Calculated properties

GeSi2C2Sn in I-4m2, Ga substituting for Ge, 1 in 5; r2SCAN meta-GGA; substitution energy 0.4 eV
phi-AgIn2(101) slab, film 8.9 angstroms in thickness; DFT (PBE); surface energy 0.4 J/m²
RbInBr4 in P2_1/c, No. 14; DFT (PBEsol); volume 34 Å³ per atom
Li2MgPb in Fm-3m, neutral Mg vacancy, 32-atom cell; PW91 (remark: doubtful); density of states within about 0.4 eV of the Fermi level 0.265 states/eV per atom
Ti4NiAl11 in P4mm, Si substituting for Al (site 3 of 7), 4.55% Si; DFT (PBE); lattice constant a 3.882 Å; lattice constant c 16.34 Å; mean distance from the doped site to its 12 nearest neighbours 2.794 Å; change in volume per atom -0.707 %
Al3InN4 in P-43m, neutral N interstitial, 32-atom cell, from the pure elements; revPBE+D3(BJ) (remark: doubtful: it includes the strain energy of another functional's geometry); defect formation energy 3.5 eV
Pd4AsP3Br4 in P1, No. 1; DFT (PBE); mean distance from As to its 4 nearest neighbours 2.500 Å
CsCl-type CoFe(110) slab, film 5.9 angstroms in thickness; DFT (PBEsol); mean distance to the nearest neighbour 2.398 Å; distance between the film's outermost nuclei 4.008 Å; shortest distance between two atoms 2.361 Å
beta-MoGe2(110) slab in I4/mmm, No. 139, film 7.1 angstroms in thickness; DFT (PBE); calculated band gap 0.0 eV [measured: bulk MoGe2 (phase not stated): band gap 0 eV (metallic, no gap)]
2H-MoS2 in P63/mmc, As substituting for S, under +3.6% of biaxial strain in the (0001) plane, 1 in 16; GFN1-xTB (tight binding); calculated widest gap near the Fermi level 0.697 eV; calculated gap between filled and empty levels 0.000 eV
Ag3Zn3Ge2 in Pmm2, No. 25; DFT (PBE) (remark: doubtful); density of states within about 0.4 eV of the Fermi level 0.292 states/eV per atom
CoCu in P-3m1, (10-10) surface, 6.5 Å film; DFT (PBE); net moment 0.8 μB per atom